{"formula": "Cl-terminated Si(100)-(2×1), one Cl per surface dimer atom", "case": "reaction Mo(CO)6 → Mo(CO)5* + CO, 1.18 nm² supercell", "xc": "optB88-vdW//r²SCAN+rVV10", "remark": "r2SCAN+rVV10 missed its lab check on barriers", "activation barrier from the adsorbed state [eV]": 1.47, "transition-state energy referenced to the reactants at infinite separation [eV]": 1.04}
{"formula": "product surface of O-H* + MoO₂Br₂ → O-MoO₂Br* + HBr on methylated amorphous SiO₂ (a model for SiOCH with 2.8 Si-CH₃ and 1.4 OH per square nanometer)", "case": "reaction MoO2Br* + H2 → MoHO2* + HBr, 1.45 nm² supercell", "xc": "HSE06-D3(BJ)//r²SCAN+rVV10", "remark": "not checked against measurements; one patch of a glass that a learned potential made; the slab may have a lower form", "activation barrier from the adsorbed state [eV]": 1.50, "transition-state energy referenced to the reactants at infinite separation [eV]": 1.42, "reaction energy to the adsorbed products, relative to the separated reactants [eV]": 1.05, "energy of the separated products relative to the separated reactants [eV]": 1.47, "desorption energy of the gaseous by-product [eV]": 0.42}
{"formula": "Si0.5Ge0.5(100), with OH on each dimer's Si and H on its Ge, on alternate sides of the row", "case": "etch step (*Ge)(*GeH)(*Si)Si(OH) + HF(g) → (*GeH)(*Si)SiF(OH) + *GeH (HF breaking the Si-Ge back bond), at the Si that starts bonded to O at 1.66, Si at 2.36, Ge at 2.39 and Ge at 2.47 Å, whose 2.39 Å bond breaks, 1.22 nm² cell", "xc": "HSE06-D3(BJ)//r²SCAN+rVV10", "remark": "r2SCAN+rVV10 missed its lab check on barriers; one random arrangement of the alloy", "activation energy from the adsorbed state [eV]": 1.89, "ΔE‡ measured from the separated reactants [eV]": 1.23, "reverse activation barrier [eV]": 1.80}
{"formula": "β-Si₃N₄(0001) with surface group densities of 6.0 nm⁻² (OH) and 6.0 nm⁻² (NH)", "case": "reaction O-H* + HfCp2Me2 → O-Hf(C5H5)2Me* + CH4 (HfCp2Me2 = bis(cyclopentadienyl)dimethylhafnium), 1.50 nm² supercell", "xc": "r²SCAN+rVV10", "remark": "this method missed its lab check on barriers; the slab has a lower form", "activation barrier from the adsorbed state [eV]": 0.45, "transition-state energy referenced to the reactants at infinite separation [eV]": -0.25}
{"formula": "amorphous-phase Al₂O₃, θ(F) = 7.2 nm⁻²", "case": "ligand transfer F* + Hacac → acac* + HF, which hands acac to a top Al atom (originally bonded to 2 O and 2 F), 1.11 nm² surface cell", "xc": "RPBE//r²SCAN+rVV10", "remark": "r2SCAN+rVV10 missed its lab check on barriers; a higher saddle may lie on the way; one patch of a glass that a learned potential made; the barrier may be largely the molecule's release from another site; the surface is metastable, as it has a lower form", "activation energy from the adsorbed state [eV]": 1.39, "energy of the TS referenced to the separated reactants [eV]": 0.49, "reverse barrier from the adsorbed products [eV]": 0.02}